First-principles data

formula  case  functional  remark  isotropic ¹¹⁹Sn hyperfine coupling constant A_iso [MHz]  anisotropic part (A∥ − a)/2 of the ¹¹⁹Sn hyperfine interaction [MHz]
rutile stannic oxide  gallium-for-tin substitution next to a tantalum-for-tin substitution (GaSn–TaSn), charge +1, spin 1/2, about Cs symmetry, nucleus: Sn with 6 O at 2.03 to 2.21 Å, 2.21 Å from the atom with the most spin  hybrid DFT (HSE06)  the isotropic part lacks core polarization  99.2  5.94